Simulation summary

An I interstitial defect in cubic Mo (space group Im-3m, no. 229) (most favorable site, I coordination: 9 Mo, host Mo off-lattice) was studied in r2SCAN, where its minimum I-Mo distance equals 2.35 Å and its off-center displacement of I from the vacancy at the nearest ideal Mo site equals 1.11 Å.